We ran PBEsol on a neutral boron vacancy in a sheet of BSb (32-atom simulation cell) and found that its electron work function is 4.88 eV.
When the (110) face of L10 NiFe (7.1 Å thick film) is calculated with PBE, the electron work function is 4.57 eV.
We ran PBEsol on the (001) face of FeSb$_{2}$ [Pnnm] (7.8 Å thick film) (remark: doubtful) and found that its electron work function is 4.36 eV.
We ran LDA on the (100) surface of CoNi2Si6 [Immm] (7.6 Å film) and found that its electron work function is 5.10 eV.
When a neutral phosphorus-on-tellurium antisite defect in a sheet of FePTe$_{3}$ (30-atom simulation cell) is calculated with r2SCAN, the electron work function is 4.52 eV.
When a (111) film of RuGe$_{2}$ (thickness ~14 Å, Ag replacing the outermost Ge atoms) is calculated with PBE, the electron work function is 4.02 eV.
We ran PBE on the (11$\bar{2}$0) face of MnMoN$_{2}$ [P6$_{3}$/mmc] (4.2 Å thick film) (remark: doubtful) and found that its electron work function is 4.15 eV.
We ran r2SCAN+rVV10 on the (110) face of Ti$_{2}$VN$_{3}$ [I4/mmm] (8.3 Å thick film) and found that its electron work function is 3.06 eV.
When the (010) face of HfTiNbN$_{3}$ [Imm2] (8.7 Å thick film) is calculated with PBE, the electron work function is 2.73 eV.
When a sheet of alpha-TiNI [Pmmn] (1 layer) is calculated with LDA, the electron work function is 5.50 eV.
When the (110) face of VAl [P4/mmm] (7.6 Å thick film) is calculated with PBEsol, the electron work function is 4.32 eV.
We ran PBEsol on a (001) film of TiSi2 (about 8 Å thick) and found that its electron work function is 3.78 eV.
We ran vdW-DF2 on a (001) film of ordered Mg$_{0.5}$Zn$_{0.5}$O (thickness ≈ 9 Å, indexed as {100} in the underlying cubic cell, Cu substituted for the outermost Zn) and found that its electron work function is 5.11 eV.
When the (11$\bar{2}$0) face of HfVN$_{2}$ [P$\bar{6}$m2] (3.6 Å thick film) is calculated with r2SCAN (remark: doubtful), the electron work function is 2.57 eV.
We ran PBEsol on the (100) face of BaNiS$_{2}$ [P4/nmm] (8.7 Å thick film) and found that its electron work function is 4.00 eV.
When the (110) face of CaLaCd$_{2}$ [Fm$\bar{3}$m] (5.4 Å thick film) is calculated with PBE+D4, the electron work function is 3.12 eV.
We ran r2SCAN on the (10-10) surface of HfRe2 [P63/mmc] (9.0 Å film) and found that its electron work function is 4.01 eV.
We ran PBE on the (10$\bar{1}$0) face of Fe2P-type Pt$_{2}$Ge [P$\bar{6}$2m] (17.6 Å thick film) and found that its electron work function is 4.96 eV.
We ran PBEsol on a (001) film of IrGe (thickness ~9 Å, Ga replacing the outermost Ge atoms) and found that its electron work function is 4.49 eV.
We ran LDA on the (100) face of Ti$_{2}$PtNiSi$_{2}$ [Pmn2$_{1}$] (7.4 Å thick film) and found that its electron work function is 4.77 eV.
We ran PBE+D3(BJ) on the (100) surface of orthorhombic Cu2GeSe3 [Imm2] (8.1 Å film) (remark: doubtful) and found that its electron work function is 4.99 eV.
When the (11$\bar{2}$0) face of PdAuAl$_{4}$ [R$\bar{3}$m] (6.4 Å thick film) is calculated with PBE, the electron work function is 4.51 eV.
When the (11$\bar{2}$0) face of WSiC$_{2}$ [P6$_{3}$mc] (7.7 Å thick film) is calculated with PBEsol, the electron work function is 4.71 eV.
When the (110) face of CoPt$_{2}$Ni [Pmmm] (4.3 Å thick film) is calculated with PBEsol, the electron work function is 5.41 eV.